With DFT-r2SCAN, we obtain for HfVAl (Cmcm) a 5d orbital population per Hf atom (occupied states) of 3.2, a normalized first moment of the occupied Hf 5d projected density of states about EF of -1.86 eV, a 3d orbital population per V atom (occupied states) of 3.9, a normalized first moment of the occupied V 3d projected density of states about EF of -1.16 eV, a 3p orbital population per Al atom (occupied states) of 2.4 and a normalized first moment of the occupied Al 3p projected density of states about EF of -2.51 eV.
Calculations on LiLaTh2N4 (Cmcm) with DFT-r2SCAN yield a 5f orbital population per Th atom (occupied states) of 0.7, a centroid of the occupied Th 5f PDOS (E_VBM = 0) of -1.44 eV, a 2p orbital population per N atom (occupied states) of 4.0 and a centroid of the occupied N 2p PDOS (E_VBM = 0) of -1.73 eV.
Calculations on NaCuTiTeSe2 (P21/m) with DFT-r2SCAN yield a 5p orbital population per Te atom (occupied states) of 4.6, a normalized first moment of the occupied Te 5p projected density of states about EF of -3.15 eV, a 4p orbital population per Se atom (occupied states) of 4.8 and a normalized first moment of the occupied Se 4p projected density of states about EF of -3.43 eV.
Calculations on NiPt (P2/m) with DFT-r2SCAN yield a 3d orbital population per Ni atom (occupied states) of 8.7, a normalized first moment of the occupied Ni 3d projected density of states about EF of -2.15 eV, a 5d orbital population per Pt atom (occupied states) of 9.0 and a normalized first moment of the occupied Pt 5d projected density of states about EF of -3.63 eV.
With DFT-r2SCAN, we obtain for CaRh6SiSb3 (P-6m2) a 5p orbital population per Sb atom (occupied states) of 3.4 and a normalized first moment of the occupied Sb 5p projected density of states about EF of -4.37 eV.
With r2SCAN+rVV10, we obtain for Tl4TeIF (P21/m) a 5p orbital population per Te atom (occupied states) of 4.3, a centroid of the occupied Te 5p PDOS (E_VBM = 0) of -1.65 eV, a 5p orbital population per I atom (occupied states) of 5.2, a centroid of the occupied I 5p PDOS (E_VBM = 0) of -2.48 eV, a 2p orbital population per F atom (occupied states) of 5.6 and a centroid of the occupied F 2p PDOS (E_VBM = 0) of -5.04 eV.
Calculations on CaPtZn2 (Pnma) with DFT-r2SCAN yield a 5d orbital population per Pt atom (occupied states) of 9.4, a normalized first moment of the occupied Pt 5d projected density of states about EF of -3.47 eV, a 3d orbital population per Zn atom (occupied states) of 10 and a normalized first moment of the occupied Zn 3d projected density of states about EF of -7.38 eV.
Calculations on C22H23ClN2O3 (P1) with r2SCAN+rVV10 yield a 2p orbital population per C atom (occupied states) of 2.7, a centroid of the occupied C 2p PDOS (E_VBM = 0) of -5.51 eV, a 1s orbital population per H atom (occupied states) of 0.7, a centroid of the occupied H 1s PDOS (E_VBM = 0) of -5.65 eV, a 2p orbital population per O atom (occupied states) of 4.2 and a centroid of the occupied O 2p PDOS (E_VBM = 0) of -4.84 eV.
With DFT-r2SCAN, we obtain for CuAlCr4S8 (F-43m) a 3d orbital population per Cu atom (occupied states) of 9.7, a centroid of the occupied Cu 3d PDOS (E_VBM = 0) of -1.51 eV, a 3p orbital population per Al atom (occupied states) of 1.6, a 3d orbital population per Cr atom (occupied states) of 4.7, a centroid of the occupied Cr 3d PDOS (E_VBM = 0) of -2.25 eV and a 3p orbital population per S atom (occupied states) of 4.7.
Calculations on TlZnRhF6 (Imma) with DFT-r2SCAN yield a 4d orbital population per Rh atom (occupied states) of 7.1, a centroid of the occupied Rh 4d PDOS (E_VBM = 0) of -1.94 eV, a 2p orbital population per F atom (occupied states) of 5.6 and a centroid of the occupied F 2p PDOS (E_VBM = 0) of -4.41 eV.
With DFT-r2SCAN, we obtain for MgCdCr4Se8 (F-43m) a 4d orbital population per Cd atom (occupied states) of 10, a centroid of the occupied Cd 4d PDOS (E_VBM = 0) of -8.39 eV, a 3d orbital population per Cr atom (occupied states) of 4.7, a centroid of the occupied Cr 3d PDOS (E_VBM = 0) of -2.02 eV, a 4p orbital population per Se atom (occupied states) of 4.8 and a centroid of the occupied Se 4p PDOS (E_VBM = 0) of -2.63 eV.
Calculations on Pd2Au2Zn5 (P-1) with DFT-r2SCAN yield a 4d orbital population per Pd atom (occupied states) of 9.6, a normalized first moment of the occupied Pd 4d projected density of states about EF of -3.21 eV, a 5d orbital population per Au atom (occupied states) of 9.8, a normalized first moment of the occupied Au 5d projected density of states about EF of -5.11 eV, a 3d orbital population per Zn atom (occupied states) of 10 and a normalized first moment of the occupied Zn 3d projected density of states about EF of -7.72 eV.
Calculations on La12Co6Si (Im-3) with DFT-r2SCAN yield a 3p orbital population per Si atom (occupied states) of 3.1 and a normalized first moment of the occupied Si 3p projected density of states about EF of -1.63 eV.
Calculations on Th2Rh5Ge2 (P4/mmm) with DFT-r2SCAN yield a 4s orbital population per Ge atom (occupied states) of 1.3, a normalized first moment of the occupied Ge 4s projected density of states about EF of -9.70 eV, a 4p orbital population per Ge atom (occupied states) of 2.7 and a normalized first moment of the occupied Ge 4p projected density of states about EF of -3.90 eV.
With DFT-r2SCAN, we obtain for Ti5Os2 (R-3m) a 3d orbital population per Ti atom (occupied states) of 2.9, a normalized first moment of the occupied Ti 3d projected density of states about EF of -1.78 eV, a 5d orbital population per Os atom (occupied states) of 7.1 and a normalized first moment of the occupied Os 5d projected density of states about EF of -2.83 eV.
With DFT-r2SCAN, we obtain for Sr2MgCu3As4 (P-4m2) a 3d orbital population per Cu atom (occupied states) of 9.8, a normalized first moment of the occupied Cu 3d projected density of states about EF of -3.10 eV, a 4s orbital population per As atom (occupied states) of 1.8, a normalized first moment of the occupied As 4s projected density of states about EF of -11.17 eV, a 4p orbital population per As atom (occupied states) of 4.4 and a normalized first moment of the occupied As 4p projected density of states about EF of -3.29 eV.